{"compound": "PbCdSnTe₃", "space_group": "P3m1", "system": "+1.2% biaxial strain in the (0001) plane", "method": "HSEsol", "theoretical minimum direct band gap [eV]": 0.850}
{"compound": "Ga₅Al₂P₅Sb₂", "space_group": "R3m", "method": "HSE06", "theoretical minimum direct band gap [eV]": 0.521}
{"compound": "Tl₃NbP₂Cl₂", "space_group": "Fmm2", "method": "HSE06", "theoretical minimum direct band gap [eV]": 1.724}
{"compound": "Rb₂KAu₃Bi₂", "space_group": "R3̄m", "system": "+4.5% shear strain between [0001] and [11-20]", "method": "TPSSh", "theoretical minimum direct band gap [eV]": 1.539}
{"compound": "CaPbSn₂O₆", "space_group": "Pmm2", "method": "HSE06@PBE", "theoretical minimum direct band gap [eV]": 4.013}
{"compound": "Mg₂ZrGeN₄", "space_group": "P2/m", "method": "PBEsol", "theoretical minimum direct band gap [eV]": 0.765}
{"compound": "8H-ZnS", "space_group": "P6₃mc", "system": "+2.4% biaxial strain in the (11-20) plane", "method": "HSE06", "theoretical minimum direct band gap [eV]": 3.020, "E_strained − E_unstrained [meV per atom]": 8.934, "average in-plane normal stress (+ tensile, − compressive) [GPa]": 3.150, "observed": "unstrained ZnS (8H, P63mc): band gap 3.83 eV"}
{"compound": "SeS", "space_group": "P1", "system": "+2% biaxial strain in the (001) plane", "method": "DSH", "theoretical minimum direct band gap [eV]": 3.634}
{"compound": "C6H8In2O4", "space_group": "P-1", "method": "HSE06+D3(BJ)", "theoretical minimum direct band gap [eV]": 4.695}
{"compound": "Ag₄Zn₂SnSiO₈", "space_group": "P1", "method": "HSE06", "theoretical minimum direct band gap [eV]": 1.700}
{"compound": "Mo₃Se₂S₂Te₂", "space_group": "Cm", "system": "at 1.5 GPa", "method": "TASK", "theoretical minimum direct band gap [eV]": 1.374}
{"compound": "K₂HgSe₂", "space_group": "C2/m", "method": "evGW0@r2SCAN", "theoretical minimum direct band gap [eV]": 3.882}